DFT results

compound	symmetry	system	method	remark	density of states within about 0.4 eV of the Fermi level [states/eV per atom]
TaNbAl<sub>6</sub>	C2/m	Ge<sub>Al</sub> center (next to 8 Al, 2 Nb and 2 Ta), Ge doping level: 8.33%	PBE	-	0.270
PdAu	R-3m	neutral Au vacancy, under +0.8% of biaxial strain in the (0001) plane ({111} on the underlying cubic axes), 32-atom cell	PBEsol	-	0.720
Pd<sub>3</sub>Cu	I4/mmm	V<sub>Pd</sub><sup>0</sup> center (site 1 of 2), simulation box of 32 atoms	r2SCAN	doubtful	0.980
IrPtNi<sub>2</sub>Si<sub>4</sub>	Pm	Ni<sub>i</sub><sup>0</sup> center, simulation box of 32 atoms	r2SCAN	-	0.241
Hf<sub>5</sub>ZrCN<sub>5</sub>	P1	-	PBE	-	0.287
NbWMo2S8	P1	neutral S vacancy (site 3 of 8), 24-atom cell	LDA	-	0.312
Si<sub>2</sub>CGe	P3m1	-	r2SCAN	-	0.171
LiAuCu	Imma	Al substituting for Li, 8.33% Al	PBE	-	0.313
cubic perovskite ScRh<sub>3</sub>B	-	-	PBEsol	-	0.526
GeSi<sub>2</sub>C<sub>2</sub>Sn	P3m1	As<sub>Sn</sub> center (site 1 of 2), As doping level: 12.5%	PBEsol	-	0.158
TiTaAl<sub>4</sub>	Imma	Sn<sub>Al</sub> center (site 2 of 4), 1 out of 16	PBE	-	0.501
Ti<sub>5</sub>C<sub>2</sub>N<sub>3</sub>	C2/m	P<sub>C</sub> center, 1 out of 6	WC	-	0.351
Hf<sub>3</sub>TiN<sub>4</sub>	Pm-3m	Zr<sub>Ti</sub> center, 1 out of 4	PBEsol	-	0.333
orthorhombic platinum silicide	-	biaxially strained by -2% in the (001) plane	r2SCAN	-	0.233
NbTi<sub>3</sub>C<sub>4</sub>	R-3m	V<sub>C</sub><sup>0</sup> center (next to 6 Ti), simulation box of 32 atoms	PBEsol	-	0.271
Pt8GeSi3	C2/m	neutral Ge-on-Pt antisite (next to 2 Ge, 6 Pt and 2 Si), 24-atom cell	r2SCAN	-	0.341